crystal & system & method & remark & result \\
\hline
a-InZnO (In:Zn = 1:2) & O atom (bonded to 2 In and 2 Zn; 3.25 Å from the defect) at an O vacancy (charge 0; the missing O was bonded to 2 In and 2 Zn; nearest metals Zn at 1.5 Å, Zn at 1.6 Å, In at 2.3 Å, In at 2.6 Å and Zn at 2.9 Å) & r²SCAN & not checked against measurements; a learned potential made the glass; with the core hole its sign may differ & O 1s binding energy shift in the initial-state approximation, relative to the O mean in the pristine film 0.04 eV; initial-state ΔBE(O 1s) vs. the same atom without the defect 0.08 eV \\
InGaZnO$_{4}$ quenched into the amorphous state at 270 K ps⁻¹ & O atom (bonded to 2 Ga and 1 Zn; 3.80 Å from the defect) at interstitial H (charge +1; as a hydroxyl; nearest metals Zn at 2.3 Å, Zn at 2.5 Å, Ga at 2.7 Å, Ga at 3.0 Å and In at 3.0 Å) & r²SCAN & not checked against measurements; a learned potential made the glass; without the cell's charged background, about 0.2 eV higher per unit of positive charge; with the core hole its sign may differ & O 1s binding energy shift in the initial-state approximation, relative to the O mean in the pristine film 0.39 eV; initial-state ΔBE(O 1s) vs. the same atom without the defect -0.06 eV \\
a-InGaO (In:Ga = 1:1) & O atom (bonded to 3 In; 3.98 Å from the defect) at interstitial H (charge +1; as a hydroxyl; nearest metals Ga at 2.4 Å, In at 2.6 Å, In at 2.6 Å, In at 2.7 Å and In at 2.9 Å) & r²SCAN & not checked against measurements; a learned potential made the glass; without the cell's charged background, about 0.2 eV higher per unit of positive charge; with the core hole its sign may differ & O 1s binding energy shift in the initial-state approximation, relative to the O mean in the pristine film -0.17 eV; initial-state ΔBE(O 1s) vs. the same atom without the defect 0.21 eV \\
In-Ga-Zn oxide (amorphous, 1:1:4 metal atomic ratio) & O atom (bonded to 4 Zn; 2.98 Å from the defect) at an O vacancy with one H 3.8 Å away (charge -1; as H on metal; the missing O was bonded to 1 In, 1 Ga and 2 Zn; the metals nearest to the vacant site are Zn at 1.6 Å, In at 1.6 Å, Zn at 2.1 Å, Zn at 2.4 Å and Ga at 2.9 Å) & r²SCAN & not checked against measurements; a learned potential made the glass; it may ionize in a larger cell; metals trap two of the electrons, and in HSE06 such forms are almost never as stable as charge +1; without the cell's charged background, about 0.2 eV higher per unit of positive charge; with the core hole its sign may differ & O 1s binding energy shift in the initial-state approximation, relative to the O mean in the pristine film -0.38 eV; initial-state ΔBE(O 1s) vs. the same atom without the defect 0.09 eV \\
a-GaZnO (Ga:Zn = 1:5) & O atom (bonded to 4 Zn; 3.30 Å from the defect) at interstitial H (charge -1; as H on metal; nearest metals Zn at 1.6 Å, Zn at 1.6 Å, Zn at 2.8 Å, Zn at 2.9 Å and Zn at 3.2 Å) & r²SCAN & not checked against measurements; a learned potential made the glass; usually not the lowest form at this charge; includes a lasting rearrangement of the glass; without the cell's charged background, about 0.2 eV higher per unit of positive charge; with the core hole its sign may differ & O 1s binding energy shift in the initial-state approximation, relative to the O mean in the pristine film -0.30 eV; initial-state ΔBE(O 1s) vs. the same atom without the defect -0.43 eV \\
amorphous-phase In$_{2}$O$_{3}$ & O atom (bonded to 3 In; 2.69 Å from the defect) at interstitial H (charge -1; as a hydroxyl; nearest metals In at 2.6 Å, In at 2.7 Å, In at 2.9 Å, In at 3.2 Å and In at 3.2 Å) & r²SCAN & not checked against measurements; a learned potential made the glass; metals trap two of the electrons, and in HSE06 such forms are almost never as stable as charge +1; includes a lasting rearrangement of the glass; without the cell's charged background, about 0.2 eV higher per unit of positive charge; with the core hole its sign may differ & O 1s binding energy shift in the initial-state approximation, relative to the O mean in the pristine film -0.25 eV; initial-state ΔBE(O 1s) vs. the same atom without the defect 0.10 eV \\
a-InGaO (In:Ga = 2:1) & O atom (neighbours Ga at 1.84 Å (which has 4 O), Ga at 2.05 Å (5 O), In at 2.21 Å (6 O), In at 2.43 Å (6 O); 2.68 Å from the defect) at an O vacancy (charge 0; the missing O was bonded to 1 In and 2 Ga; nearest metals Ga at 1.5 Å, In at 2.1 Å, Ga at 2.1 Å, In at 3.0 Å and In at 3.5 Å) & r²SCAN & not checked against measurements; a learned potential made the glass; with the core hole its sign may differ & O 1s binding energy shift in the initial-state approximation, relative to the O mean in the pristine film 0.69 eV; initial-state ΔBE(O 1s) vs. the same atom without the defect 0.34 eV \\
amorphous In-Ga oxide (In:Ga = 1:2) & O atom (neighbours Ga at 1.90 Å (which has 5 O), Ga at 1.91 Å (5 O), In at 2.15 Å (5 O)), defect-free, quenched sample 5 & r²SCAN & not checked against measurements; a learned potential made the glass & O 1s binding energy shift in the initial-state approximation, relative to the O mean in the pristine film -0.68 eV \\
a-InZnO (In:Zn = 1:5) & O atom (bonded to 1 In and 3 Zn; 2.61 Å from the defect) at interstitial H (charge +1; as a hydroxyl; nearest metals Zn at 2.4 Å, Zn at 2.4 Å, Zn at 2.5 Å, Zn at 2.8 Å and Zn at 2.8 Å) & r²SCAN & not checked against measurements; a learned potential made the glass; without the cell's charged background, about 0.2 eV higher per unit of positive charge; with the core hole its sign may differ & O 1s binding energy shift in the initial-state approximation, relative to the O mean in the pristine film 0.31 eV; initial-state ΔBE(O 1s) vs. the same atom without the defect -0.01 eV \\
a-InZnO (In:Zn = 2:1) & O atom (bonded to 2 In and 2 Zn; 3.80 Å from the defect) at an O vacancy (charge +2; the missing O was bonded to 3 In and 1 Zn; nearest metals In at 2.3 Å, Zn at 2.4 Å, In at 2.7 Å, In at 2.8 Å and In at 3.0 Å) & r²SCAN & not checked against measurements; a learned potential made the glass; includes a lasting rearrangement of the glass; without the cell's charged background, about 0.2 eV higher per unit of positive charge; with the core hole its sign may differ & O 1s binding energy shift in the initial-state approximation, relative to the O mean in the pristine film 0.30 eV; initial-state ΔBE(O 1s) vs. the same atom without the defect 0.08 eV \\
amorphous-phase Ga$_{2}$O$_{3}$ & O atom (bonded to 3 Ga; 3.67 Å from the defect) at an O vacancy holding one H (charge -1; as H on metal; the missing O was bonded to 3 Ga; nearest metals Ga at 1.5 Å, Ga at 1.8 Å, Ga at 2.2 Å, Ga at 3.3 Å and Ga at 3.4 Å) & r²SCAN & not checked against measurements; a learned potential made the glass; metals trap two of the electrons; without the cell's charged background, about 0.2 eV higher per unit of positive charge; with the core hole its sign may differ & O 1s binding energy shift in the initial-state approximation, relative to the O mean in the pristine film -0.61 eV; initial-state ΔBE(O 1s) vs. the same atom without the defect 0.12 eV \\
amorphous In-Ga-Zn oxide (In:Ga:Zn = 1:4:1) & O atom (bonded to 3 Ga; 2.99 Å from the defect) at interstitial H (charge -1; as H on metal; nearest metals Ga at 1.6 Å, Zn at 2.7 Å, Ga at 3.1 Å, Ga at 3.2 Å and Zn at 3.3 Å) & r²SCAN & not checked against measurements; a learned potential made the glass; usually not the lowest form at this charge; without the cell's charged background, about 0.2 eV higher per unit of positive charge; with the core hole its sign may differ & O 1s binding energy shift in the initial-state approximation, relative to the O mean in the pristine film -0.05 eV; initial-state ΔBE(O 1s) vs. the same atom without the defect 0.03 eV \\